Relaxed structures from a DFT study of these cases:
- tricarbonyl(cycloheptatriene)molybdenum adsorbed on a full inhibitor layer of butanal (bound by butanal → C4H7O* + ½ H2; 4.0 per nm²) on bare W(110)
- the reaction Mo(cht)(CO)3 → Mo(cht)(CO)2* + CO* (Mo(cht)(CO)3 = tricarbonyl(cycloheptatriene)molybdenum) at a full inhibitor layer of butanal (bound by butanal → C4H7O* + ½ H2; 4.0 per nm²) on bare W(110)
- the reaction [C4H7O]* + Mo(cht)(CO)3 → [C4H7O]Mo(cht)(CO)2* + CO (Mo(cht)(CO)3 = tricarbonyl(cycloheptatriene)molybdenum) at a full inhibitor layer of butanal (bound by butanal → C4H7O* + ½ H2; 4.0 per nm²) on bare W(110)
- the reaction Mo(cht)(CO)3 → C10H7MoO3* + H* (by C-H scission; Mo(cht)(CO)3 = tricarbonyl(cycloheptatriene)molybdenum) at a full inhibitor layer of butanal (bound by butanal → C4H7O* + ½ H2; 4.0 per nm²) on bare W(110)
- tricarbonyl(cycloheptatriene)molybdenum adsorbed on a full inhibitor layer of butanal (bound by butanal → C4H7O* + ½ H2; 4.0 per nm²), less one molecule per cell, on bare W(110)
- the reaction Mo(cht)(CO)3 → Mo(cht)(CO)2* + CO* (Mo(cht)(CO)3 = tricarbonyl(cycloheptatriene)molybdenum) at a full inhibitor layer of butanal (bound by butanal → C4H7O* + ½ H2; 4.0 per nm²), less one molecule per cell, on bare W(110)
- the reaction [C4H7O]* + Mo(cht)(CO)3 → [C4H7O]Mo(cht)(CO)2* + CO (Mo(cht)(CO)3 = tricarbonyl(cycloheptatriene)molybdenum) at a full inhibitor layer of butanal (bound by butanal → C4H7O* + ½ H2; 4.0 per nm²), less one molecule per cell, on bare W(110)
- the reaction Mo(cht)(CO)3 → C10H7MoO3* + H* (by C-H scission; Mo(cht)(CO)3 = tricarbonyl(cycloheptatriene)molybdenum) at a full inhibitor layer of butanal (bound by butanal → C4H7O* + ½ H2; 4.0 per nm²), less one molecule per cell, on bare W(110)

They can include metastable forms and reference structures, such as a clean host or a free molecule. Learned potentials proposed many of the starting structures, and made any amorphous part.

A slab (C34H50MoO9W84), relaxed in r2SCAN+rVV10 with the first 42 atoms held:
178
Lattice="12.9382 0 0 -5.9863 11.47 0 0 0 30" pbc="T T F"
W 3.862 0.273 6
W 11.586 0.819 6
W 6.373 1.365 6
W 1.159 1.912 6
W 8.883 2.458 6
W 3.669 3.004 6
W -1.545 3.55 6
W 6.179 4.096 6
W 0.965 4.643 6
W 8.69 5.189 6
W 3.476 5.735 6
W -1.738 6.281 6
W 5.986 6.827 6
W 0.772 7.374 6
W 8.497 7.92 6
W 3.283 8.466 6
W -1.931 9.012 6
W 5.793 9.558 6
W 0.579 10.104 6
W -4.635 10.651 6
W 3.09 11.197 6
W 0 0 8.235
W 7.724 0.546 8.235
W 2.51 1.092 8.235
W 10.235 1.639 8.235
W 5.021 2.185 8.235
W -0.193 2.731 8.235
W 7.531 3.277 8.235
W 2.317 3.823 8.235
W 10.042 4.37 8.235
W 4.828 4.916 8.235
W -0.386 5.462 8.235
W 7.338 6.008 8.235
W 2.124 6.554 8.235
W -3.09 7.101 8.235
W 4.635 7.647 8.235
W -0.579 8.193 8.235
W 7.145 8.739 8.235
W 1.931 9.285 8.235
W -3.283 9.832 8.235
W 4.441 10.378 8.235
W -0.772 10.924 8.235
W 6.372 1.356 10.41
W -1.547 3.558 10.448
W 8.689 5.182 10.408
W 0.771 7.381 10.449
W -1.933 9.004 10.409
W 3.862 0.263 10.488
W 11.585 0.824 10.47
W 1.168 1.898 10.487
W 8.874 2.465 10.472
W 3.654 3 10.51
W 6.18 4.086 10.488
W 0.963 4.648 10.47
W 3.485 5.72 10.486
W -1.747 6.288 10.473
W 5.971 6.824 10.508
W 8.496 7.91 10.487
W 3.281 8.474 10.47
W 5.8 9.546 10.491
W 0.571 10.112 10.474
W -4.649 10.648 10.51
W 3.09 11.204 10.454
W 10.232 1.642 12.551
W 4.998 2.151 12.635
W 7.534 3.262 12.564
W -0.39 5.457 12.555
W 7.316 5.972 12.635
W -3.087 7.083 12.566
W 4.586 7.644 12.645
W 1.935 9.284 12.558
W -3.308 9.8 12.634
W -0.77 10.905 12.566
W 12.897 0 12.654
W 2.275 3.82 12.651
W 7.695 0.541 12.767
W 2.496 1.068 12.834
W -0.205 2.767 12.755
W 10.014 4.364 12.764
W 4.813 4.892 12.833
W 2.113 6.589 12.751
W -0.603 8.188 12.762
W 7.133 8.718 12.826
W 4.435 10.421 12.775
O 1.187 0.405 14.391
C 9.434 0.465 14.429
O 3.505 4.235 14.386
C -1.173 4.25 14.447
C 1.141 8.074 14.441
O 5.811 8.066 14.366
H 9.969 1.45 14.628
C 4.029 1.857 14.64
C 4.46 3.255 14.628
C 6.347 5.693 14.639
C 6.773 7.093 14.615
C -4.268 9.497 14.649
C -3.842 10.897 14.634
O 8.076 0.615 14.705
O 10.405 4.387 14.69
H -0.644 5.234 14.653
O -0.216 8.231 14.694
H 1.692 9.044 14.657
H 2.935 1.867 14.861
C -0.431 3.083 14.947
H 5.251 5.703 14.852
C 1.857 6.884 14.935
H 7.585 9.492 14.898
C 4.198 10.784 14.965
H 1.135 6.167 15.334
H -3.445 7.57 15.251
H -1.172 11.407 15.308
H -1.123 2.347 15.364
H 5.154 3.545 15.411
H 7.137 3.803 15.392
H 7.459 7.39 15.401
H 3.493 10.044 15.356
H -3.148 11.189 15.413
H 1.428 4.042 15.471
H -2.381 8.924 15.484
C 4.818 0.992 15.623
H 5.871 1.286 15.571
H 8.181 5.171 15.624
H 3.682 7.847 15.56
C -3.427 8.622 15.583
H 6.219 11.377 15.555
C 7.13 4.87 15.663
C 0.708 3.349 15.915
C 2.971 7.107 15.939
C 5.269 11.097 16.015
H 1.244 2.408 16.077
H 3.528 6.171 16.053
H 5.763 9.03 16.454
H 10.941 0.505 16.597
C 5.484 9.941 16.985
H 3.253 0.842 17.137
C 4.308 1.119 17.058
H -0.289 4.856 17.127
C 6.59 5.071 17.078
C -3.842 8.707 17.051
H 7.429 1.942 17.196
H 5.567 4.695 17.179
H 8.069 8.369 17.205
H 1.912 8.507 17.217
H 2.744 11.45 17.227
C 0.228 3.902 17.255
H 6.567 6.135 17.329
C 2.434 7.549 17.299
H 4.394 2.152 17.407
H -3.784 9.738 17.41
H 4.562 9.723 17.531
H 4.878 0.484 17.739
H -0.472 3.216 17.734
H 1.72 6.821 17.694
H -3.188 8.092 17.672
H 6.258 10.18 17.715
H 7.221 4.575 17.815
O 9.89 4.614 17.798
H 1.067 4.059 17.939
H 3.241 7.662 18.028
C 8.288 0.283 18.169
C 7.533 1.435 18.151
C 9.675 3.651 18.397
H 6.341 2.974 19.049
H 2.937 9.924 19.048
O 12.18 0.916 19.122
C 11.128 1.37 19.253
C 6.965 2.119 19.279
C 2.284 10.757 19.301
H 1.278 10.339 19.44
Mo 9.309 2.091 19.56
C 7.228 1.91 20.64
C 2.783 11.397 20.572
C 10.088 3.241 20.947
H 3.549 10.87 21.129
C 8.124 0.957 21.228
H 6.787 2.629 21.32
O 10.545 3.952 21.735
H 8.396 1.153 22.259

A slab (C34H50MoO9W84), relaxed in r2SCAN+rVV10 with the first 42 atoms held:
178
Lattice="12.9382 0 0 -5.9863 11.47 0 0 0 30" pbc="T T F"
W 3.862 0.273 6
W 11.586 0.819 6
W 6.373 1.365 6
W 1.159 1.912 6
W 8.883 2.458 6
W 3.669 3.004 6
W -1.545 3.55 6
W 6.179 4.096 6
W 0.965 4.643 6
W 8.69 5.189 6
W 3.476 5.735 6
W -1.738 6.281 6
W 5.986 6.827 6
W 0.772 7.374 6
W 8.497 7.92 6
W 3.283 8.466 6
W -1.931 9.012 6
W 5.793 9.558 6
W 0.579 10.104 6
W -4.635 10.651 6
W 3.09 11.197 6
W 0 0 8.235
W 7.724 0.546 8.235
W 2.51 1.092 8.235
W 10.235 1.639 8.235
W 5.021 2.185 8.235
W -0.193 2.731 8.235
W 7.531 3.277 8.235
W 2.317 3.823 8.235
W 10.042 4.37 8.235
W 4.828 4.916 8.235
W -0.386 5.462 8.235
W 7.338 6.008 8.235
W 2.124 6.554 8.235
W -3.09 7.101 8.235
W 4.635 7.647 8.235
W -0.579 8.193 8.235
W 7.145 8.739 8.235
W 1.931 9.285 8.235
W -3.283 9.832 8.235
W 4.441 10.378 8.235
W -0.772 10.924 8.235
W 6.376 1.356 10.421
W 8.69 5.184 10.408
W 0.769 7.376 10.45
W -1.933 9.003 10.405
W 3.867 0.269 10.493
W 11.582 0.828 10.471
W 1.168 1.896 10.485
W 8.878 2.47 10.478
W 3.655 2.999 10.506
W -1.547 3.557 10.453
W 6.18 4.086 10.489
W 0.961 4.646 10.471
W 3.482 5.718 10.484
W -1.747 6.287 10.476
W 5.97 6.825 10.506
W 8.495 7.909 10.486
W 3.277 8.471 10.466
W 5.801 9.546 10.487
W 0.571 10.106 10.475
W -4.651 10.648 10.507
W 3.085 11.205 10.451
W 12.901 0 12.65
W 10.236 1.627 12.569
W 7.55 3.273 12.564
W 2.276 3.813 12.643
W -0.394 5.449 12.561
W 7.303 5.971 12.641
W -3.091 7.08 12.562
W 4.583 7.647 12.641
W 1.925 9.275 12.56
W -3.307 9.791 12.628
W -0.772 10.872 12.555
W 4.977 2.165 12.679
W 4.418 10.414 12.737
W 7.724 0.508 12.775
W 2.501 1.06 12.829
W -0.205 2.766 12.758
W 10.007 4.36 12.777
W 4.8 4.908 12.828
W 2.107 6.583 12.751
W -0.608 8.178 12.77
W 7.132 8.715 12.828
H 6.634 2.007 13.65
O 1.194 0.402 14.387
O 3.463 4.267 14.394
C 1.137 8.074 14.441
O 5.79 8.097 14.367
C 9.492 0.374 14.507
C -1.174 4.24 14.457
C 4.414 3.288 14.634
C 6.317 5.724 14.633
C 6.751 7.123 14.607
C -4.254 9.493 14.632
C -3.833 10.894 14.62
O 8.139 0.46 14.739
H 10.012 1.358 14.715
C 4 1.883 14.67
O 10.401 4.381 14.712
H -0.636 5.212 14.682
O -0.223 8.223 14.702
H 1.68 9.047 14.658
H 5.22 5.745 14.838
H 2.902 1.884 14.859
C -0.45 3.052 14.946
C 1.858 6.889 14.938
H 7.593 9.497 14.851
C 4.25 10.662 14.951
H 1.139 6.173 15.345
H -3.486 7.574 15.313
H -1.163 2.33 15.356
H 5.122 3.583 15.402
H 7.069 3.853 15.436
H 7.431 7.413 15.402
H 3.561 9.924 15.367
H -3.137 11.183 15.4
H -1.186 11.464 15.409
H 12.079 0.176 15.472
H 3.711 7.821 15.535
H -2.405 8.914 15.546
H 1.357 4.055 15.551
H 8.129 5.212 15.647
C -3.46 8.633 15.616
C 4.756 1.052 15.707
H 5.802 1.378 15.709
C 7.073 4.922 15.689
H 6.048 9.927 15.812
C 0.68 3.284 15.93
C 2.971 7.127 15.943
C 5.455 10.843 15.851
H 1.27 2.366 16.008
H 3.495 6.179 16.105
H 7.741 2.296 16.711
H 3.115 0.858 17.128
C 4.153 1.203 17.102
C 6.506 5.169 17.085
H 1.952 8.624 17.145
C -3.938 8.784 17.06
H 5.475 4.811 17.17
H 7.951 8.495 17.175
C 0.173 3.668 17.318
H -0.445 4.572 17.274
H 6.495 6.238 17.31
C 2.449 7.657 17.278
C 5.095 11.121 17.305
H 10.538 0.589 17.394
H 4.148 2.251 17.406
H 9.448 3.733 17.417
H -3.852 9.823 17.387
C 8.293 1.982 17.589
H 6.98 0.309 17.698
H -0.441 2.863 17.732
H 1.72 6.969 17.715
H -3.343 8.168 17.738
H 4.462 10.327 17.711
H 4.707 0.639 17.856
H 7.094 4.671 17.856
H 5.993 11.19 17.927
C 9.309 2.831 18.003
H 0.998 3.856 18.011
H 3.262 7.793 17.998
C 7.836 0.762 18.182
C 10.15 2.705 19.165
C 8.312 0.125 19.332
H 10.805 3.546 19.353
H 1.785 10.706 19.636
C 5.996 2.871 19.723
O 4.892 3.195 19.659
Mo 7.921 2.465 19.928
C 10.187 1.676 20.107
C 9.368 0.516 20.185
C 7.981 4.369 20.418
O 7.99 5.49 20.688
H 10.877 1.816 20.93
H 3.52 11.378 21.07
C 7.47 2.143 21.833
O 7.211 1.969 22.939

A slab (C34H50MoO9W84, net moment 0.9 μB), relaxed in r2SCAN+rVV10 with the first 42 atoms held:
178
Lattice="12.9382 0 0 -5.9863 11.47 0 0 0 30" pbc="T T F"
W 3.862 0.273 6
W 11.586 0.819 6
W 6.373 1.365 6
W 1.159 1.912 6
W 8.883 2.458 6
W 3.669 3.004 6
W -1.545 3.55 6
W 6.179 4.096 6
W 0.965 4.643 6
W 8.69 5.189 6
W 3.476 5.735 6
W -1.738 6.281 6
W 5.986 6.827 6
W 0.772 7.374 6
W 8.497 7.92 6
W 3.283 8.466 6
W -1.931 9.012 6
W 5.793 9.558 6
W 0.579 10.104 6
W -4.635 10.651 6
W 3.09 11.197 6
W 0 0 8.235
W 7.724 0.546 8.235
W 2.51 1.092 8.235
W 10.235 1.639 8.235
W 5.021 2.185 8.235
W -0.193 2.731 8.235
W 7.531 3.277 8.235
W 2.317 3.823 8.235
W 10.042 4.37 8.235
W 4.828 4.916 8.235
W -0.386 5.462 8.235
W 7.338 6.008 8.235
W 2.124 6.554 8.235
W -3.09 7.101 8.235
W 4.635 7.647 8.235
W -0.579 8.193 8.235
W 7.145 8.739 8.235
W 1.931 9.285 8.235
W -3.283 9.832 8.235
W 4.441 10.378 8.235
W -0.772 10.924 8.235
W 6.375 1.356 10.421
W 8.69 5.184 10.407
W 0.769 7.376 10.45
W -1.933 9.003 10.405
W 3.867 0.269 10.493
W 11.582 0.828 10.471
W 1.168 1.896 10.485
W 8.878 2.47 10.478
W 3.655 3 10.506
W -1.547 3.557 10.452
W 6.18 4.086 10.489
W 0.961 4.646 10.471
W 3.482 5.718 10.485
W -1.747 6.287 10.476
W 5.97 6.825 10.506
W 8.495 7.909 10.486
W 3.277 8.471 10.466
W 5.801 9.546 10.487
W 0.571 10.106 10.475
W -4.651 10.648 10.508
W 3.085 11.205 10.451
W 10.236 1.628 12.569
W 7.55 3.274 12.565
W 2.275 3.814 12.644
W -0.393 5.45 12.561
W 7.303 5.971 12.64
W -3.09 7.081 12.563
W 4.582 7.647 12.642
W 1.925 9.274 12.56
W -3.307 9.791 12.628
W -0.772 10.872 12.556
W 12.9 0 12.65
W 4.977 2.165 12.678
W 4.419 10.414 12.737
W 7.724 0.509 12.774
W 2.501 1.06 12.83
W -0.205 2.766 12.758
W 10.007 4.36 12.776
W 4.801 4.908 12.829
W 2.107 6.583 12.751
W -0.608 8.178 12.769
W 7.132 8.715 12.828
H 6.633 2.007 13.649
O 1.193 0.402 14.387
O 3.463 4.267 14.393
C 1.137 8.074 14.441
O 5.791 8.096 14.367
C 9.491 0.374 14.507
C -1.174 4.24 14.456
C 4.413 3.288 14.635
C 6.318 5.722 14.632
C 6.751 7.122 14.607
C -4.255 9.493 14.632
C -3.834 10.894 14.621
O 8.138 0.46 14.736
H 10.01 1.358 14.714
C 3.999 1.883 14.67
O 10.401 4.383 14.709
H -0.636 5.212 14.68
O -0.223 8.223 14.701
H 1.68 9.047 14.659
H 5.22 5.744 14.838
H 2.901 1.884 14.859
C -0.452 3.052 14.946
C 1.858 6.889 14.938
H 7.591 9.497 14.851
C 4.25 10.663 14.951
H 1.14 6.172 15.344
H -3.486 7.573 15.311
H -1.165 2.331 15.355
H 5.122 3.583 15.403
H 7.071 3.85 15.435
H 7.431 7.412 15.403
H 3.561 9.924 15.366
H -3.138 11.183 15.4
H -1.186 11.464 15.409
H 12.077 0.179 15.473
H 3.712 7.821 15.534
H -2.406 8.914 15.545
H 1.359 4.051 15.553
H 8.13 5.21 15.647
C -3.46 8.632 15.615
C 4.756 1.052 15.708
H 5.802 1.378 15.711
C 7.075 4.919 15.688
H 6.045 9.931 15.821
C 0.677 3.286 15.933
C 2.972 7.127 15.942
C 5.452 10.848 15.854
H 1.262 2.365 16.017
H 3.495 6.179 16.105
H 7.726 2.3 16.762
H 3.115 0.859 17.128
C 4.153 1.203 17.103
C 6.506 5.164 17.084
H 1.955 8.625 17.145
C -3.939 8.781 17.059
H 5.476 4.807 17.169
H 7.95 8.492 17.173
C 0.164 3.68 17.317
H -0.446 4.588 17.265
H 6.496 6.234 17.311
C 2.45 7.658 17.278
C 5.086 11.133 17.305
H 10.528 0.601 17.388
H 4.15 2.25 17.409
H -3.854 9.82 17.388
H 9.436 3.733 17.474
C 8.279 1.981 17.638
H 6.979 0.294 17.73
H -0.458 2.882 17.732
H 1.72 6.971 17.714
H -3.345 8.164 17.736
H 4.451 10.342 17.713
H 4.707 0.637 17.855
H 7.093 4.665 17.855
H 5.981 11.206 17.93
H 0.988 3.864 18.012
H 3.263 7.792 17.997
C 9.297 2.827 18.055
C 7.834 0.746 18.216
C 10.142 2.693 19.216
C 8.305 0.113 19.369
H 10.796 3.533 19.409
C 5.982 2.895 19.736
O 4.881 3.233 19.652
H 1.779 10.69 19.664
Mo 7.899 2.491 19.955
C 9.373 0.484 20.214
C 10.167 1.665 20.156
C 7.945 4.39 20.422
O 7.937 5.517 20.674
H 10.853 1.805 20.983
H 3.53 11.338 21.093
C 7.465 2.169 21.868
O 7.219 1.996 22.976

A slab (C24H42O6W84), relaxed in r2SCAN+rVV10 with the first 42 atoms held:
156
Lattice="12.9382 0 0 -5.9863 11.47 0 0 0 25" pbc="T T F"
W 3.862 0.273 6
W 11.586 0.819 6
W 6.373 1.365 6
W 1.159 1.912 6
W 8.883 2.458 6
W 3.669 3.004 6
W -1.545 3.55 6
W 6.179 4.096 6
W 0.965 4.643 6
W 8.69 5.189 6
W 3.476 5.735 6
W -1.738 6.281 6
W 5.986 6.827 6
W 0.772 7.374 6
W 8.497 7.92 6
W 3.283 8.466 6
W -1.931 9.012 6
W 5.793 9.558 6
W 0.579 10.104 6
W -4.635 10.651 6
W 3.09 11.197 6
W 0 0 8.235
W 7.724 0.546 8.235
W 2.51 1.092 8.235
W 10.235 1.639 8.235
W 5.021 2.185 8.235
W -0.193 2.731 8.235
W 7.531 3.277 8.235
W 2.317 3.823 8.235
W 10.042 4.37 8.235
W 4.828 4.916 8.235
W -0.386 5.462 8.235
W 7.338 6.008 8.235
W 2.124 6.554 8.235
W -3.09 7.101 8.235
W 4.635 7.647 8.235
W -0.579 8.193 8.235
W 7.145 8.739 8.235
W 1.931 9.285 8.235
W -3.283 9.832 8.235
W 4.441 10.378 8.235
W -0.772 10.924 8.235
W 6.366 1.362 10.414
W 8.71 5.182 10.438
W -1.936 9.006 10.418
W 3.853 0.268 10.484
W 11.564 0.803 10.461
W 1.161 1.913 10.492
W 8.863 2.438 10.467
W 3.659 3.004 10.512
W -1.535 3.556 10.466
W 6.182 4.089 10.488
W 0.98 4.668 10.452
W 3.495 5.724 10.491
W -1.725 6.308 10.492
W 5.981 6.823 10.511
W 0.774 7.383 10.456
W 8.496 7.92 10.487
W 3.282 8.475 10.466
W 5.8 9.544 10.482
W 0.572 10.117 10.471
W -4.648 10.649 10.508
W 3.083 11.204 10.453
W 10.261 1.683 12.604
W 4.99 2.161 12.642
W -0.198 2.75 12.594
W 7.54 3.276 12.575
W 2.241 3.836 12.649
W 10.002 4.317 12.613
W -0.371 5.449 12.613
W -3.044 7.109 12.616
W 4.595 7.653 12.646
W 1.935 9.282 12.559
W -0.779 10.921 12.551
W 6.91 11.464 12.639
W 7.309 5.975 12.651
W -3.311 9.791 12.657
W 7.712 0.549 12.772
W 2.5 1.073 12.848
W 4.803 4.897 12.839
W 2.108 6.603 12.752
W -0.573 8.243 12.772
W 7.124 8.735 12.816
W 4.428 10.422 12.757
O -2.079 5.628 14.052
C 9.445 0.423 14.438
O 1.149 0.46 14.389
O 3.474 4.251 14.384
O 5.818 8.074 14.379
C 1.128 8.06 14.46
C 4.44 3.282 14.628
C 6.768 7.094 14.633
C -3.872 10.957 14.631
O 8.089 0.584 14.705
H 10.007 1.397 14.656
C 4.02 1.877 14.651
C 6.334 5.699 14.655
O -0.24 8.204 14.709
H 1.668 9.018 14.712
C -4.293 9.55 14.659
H 2.931 1.883 14.892
H 5.238 5.708 14.865
C 1.839 6.852 14.93
H 7.555 9.547 14.878
C 4.197 10.72 14.939
H 1.12 6.109 15.294
H 3.496 9.977 15.328
H -1.171 11.434 15.317
H 5.123 3.58 15.417
H 7.116 3.792 15.364
C -1.796 5.538 15.407
H 7.46 7.391 15.415
H -3.526 7.658 15.394
H -3.19 11.251 15.423
H 5.89 1.311 15.534
H 11.912 0.337 15.61
C 4.838 1.022 15.621
H 10.499 3.567 15.588
H 8.173 5.152 15.598
H 3.654 7.815 15.577
H -2.449 9.005 15.607
C 7.121 4.852 15.657
C -3.504 8.72 15.673
H -1.348 6.448 15.794
C 2.942 7.071 15.949
H 5.935 10.102 16.025
C 5.29 10.984 15.956
C -2.012 4.427 16.103
H 3.501 6.137 16.061
C 4.386 1.165 17.074
H 0.457 3.629 17.057
C 6.626 5.014 17.093
C -4.004 8.897 17.105
H 3.341 0.868 17.203
H -0.691 2.295 17.16
H 5.58 4.712 17.196
H 1.849 8.452 17.225
H 7.888 8.594 17.205
H 10.06 0.716 17.3
C 2.398 7.51 17.308
C 4.717 11.301 17.337
H 4.472 2.203 17.405
H 6.693 6.058 17.409
H -3.939 9.943 17.414
C -1.573 4.251 17.518
C -0.412 3.253 17.604
H 4.998 0.549 17.736
H 1.709 6.762 17.711
H 4.108 10.47 17.702
H 7.22 4.413 17.784
H -3.412 8.302 17.805
H -1.27 5.217 17.936
H 3.203 7.653 18.034
H 11.494 0.018 18.068
H 10.529 3.887 18.126
H -0.122 3.075 18.642

A slab (C34H50MoO9W84), relaxed in r2SCAN+rVV10 with the first 42 atoms held:
178
Lattice="12.9382 0 0 -5.9863 11.47 0 0 0 30" pbc="T T F"
W 3.862 0.273 6
W 11.586 0.819 6
W 6.373 1.365 6
W 1.159 1.912 6
W 8.883 2.458 6
W 3.669 3.004 6
W -1.545 3.55 6
W 6.179 4.096 6
W 0.965 4.643 6
W 8.69 5.189 6
W 3.476 5.735 6
W -1.738 6.281 6
W 5.986 6.827 6
W 0.772 7.374 6
W 8.497 7.92 6
W 3.283 8.466 6
W -1.931 9.012 6
W 5.793 9.558 6
W 0.579 10.104 6
W -4.635 10.651 6
W 3.09 11.197 6
W 0 0 8.235
W 7.724 0.546 8.235
W 2.51 1.092 8.235
W 10.235 1.639 8.235
W 5.021 2.185 8.235
W -0.193 2.731 8.235
W 7.531 3.277 8.235
W 2.317 3.823 8.235
W 10.042 4.37 8.235
W 4.828 4.916 8.235
W -0.386 5.462 8.235
W 7.338 6.008 8.235
W 2.124 6.554 8.235
W -3.09 7.101 8.235
W 4.635 7.647 8.235
W -0.579 8.193 8.235
W 7.145 8.739 8.235
W 1.931 9.285 8.235
W -3.283 9.832 8.235
W 4.441 10.378 8.235
W -0.772 10.924 8.235
W 6.369 1.364 10.412
W 8.704 5.187 10.44
W -1.934 9.004 10.411
W 3.859 0.265 10.477
W 11.58 0.826 10.478
W 1.174 1.898 10.484
W 8.866 2.438 10.463
W 3.664 3.008 10.507
W -1.553 3.564 10.452
W 6.184 4.095 10.487
W 0.97 4.652 10.473
W 3.487 5.716 10.486
W -1.725 6.307 10.492
W 5.979 6.823 10.515
W 0.772 7.377 10.454
W 8.497 7.913 10.488
W 3.277 8.472 10.462
W 5.802 9.551 10.48
W 0.572 10.115 10.467
W -4.65 10.647 10.504
W 3.09 11.207 10.45
W -0.769 10.923 12.546
W 10.271 1.674 12.615
W 4.985 2.179 12.631
W 7.536 3.281 12.568
W 9.989 4.312 12.612
W -0.398 5.492 12.629
W -3.04 7.092 12.619
W 4.573 7.654 12.619
W 1.92 9.289 12.551
W -3.3 9.768 12.637
W 12.909 0.001 12.658
W -0.199 2.765 12.716
W 2.278 3.82 12.661
W 7.298 5.976 12.668
W 4.423 10.423 12.733
W 7.721 0.553 12.754
W 2.53 1.056 12.795
W 2.094 6.595 12.75
W -0.584 8.242 12.767
W 7.128 8.734 12.818
W 4.795 4.896 12.859
O -2.084 5.575 14.09
O 5.765 8.138 14.332
O 1.251 0.432 14.376
O 3.486 4.238 14.414
C 1.102 8.072 14.433
C 9.445 0.389 14.457
C 0.467 3.491 14.454
C 4.462 3.278 14.643
C 6.237 5.767 14.631
C 6.701 7.154 14.608
C -3.802 10.9 14.619
O 8.088 0.588 14.69
H 10.04 1.322 14.72
C 4.077 1.861 14.675
O -0.264 8.199 14.698
H 1.626 9.047 14.666
C -4.271 9.518 14.655
H 5.126 5.826 14.784
C 1.835 6.893 14.921
H 7.571 9.557 14.852
C 4.106 10.615 14.912
H 3.028 1.799 15.013
H -0.945 11.428 15.15
H 6.073 1.354 15.202
H 9.644 3.708 15.331
H 1.136 6.159 15.338
H 3.342 9.917 15.253
H 5.154 3.587 15.417
H 7.36 7.441 15.421
H -3.593 7.596 15.38
H -3.075 11.18 15.379
C 5.074 1.014 15.478
H 6.993 3.929 15.514
C -2.19 5.451 15.471
H 3.708 7.821 15.481
O 0.802 3.808 15.566
H -2.457 8.895 15.605
H 11.782 0.144 15.724
C -3.523 8.654 15.666
C 6.917 4.997 15.754
H 7.951 5.344 15.798
H 5.897 9.87 15.819
C 2.936 7.187 15.927
C 5.215 10.715 15.934
C 10.062 4.45 16.017
H -1.697 6.259 16
H 0.331 1.271 16.139
H 3.419 6.243 16.188
C 4.979 1.07 17.005
H 2.015 8.866 16.96
H 11.285 2.115 17.082
H 5.207 4.838 17.094
C 6.222 5.236 17.09
C -4.018 8.841 17.1
H 2.39 0.925 17.178
C 0.34 1.499 17.199
H 7.944 3.077 17.163
C 2.381 7.859 17.182
H 7.867 8.563 17.204
H 4.752 2.084 17.347
H 6.135 6.307 17.29
H 4.22 0.396 17.406
H 5.934 0.77 17.441
H -3.931 9.885 17.411
C 4.697 10.708 17.37
H 9.97 0.046 17.549
H 9.378 2.147 17.514
C 9.723 4.299 17.475
H 1.545 7.294 17.591
H 4.186 9.768 17.577
C 1.636 1.401 17.788
C -0.813 1.993 17.751
C 8.857 3.074 17.756
Mo 1.009 3.679 17.793
H 9.206 5.2 17.823
H -3.434 8.232 17.794
H 6.759 4.783 17.924
H 3.141 7.936 17.961
H 10.64 4.245 18.066
C -0.016 5.322 18.07
H 5.515 10.814 18.086
C 2.536 4.794 18.218
O -0.627 6.267 18.363
O 3.457 5.371 18.637
H 8.57 3.029 18.808
C 2.092 1.997 18.98
H 3.159 1.912 19.163
C -1.006 2.151 19.234
H 10.928 2.519 19.441
H 12.031 1.186 19.748
C 0.013 3.152 19.747
C 1.379 2.841 19.874
H -0.356 3.926 20.411
H 1.98 3.382 20.597
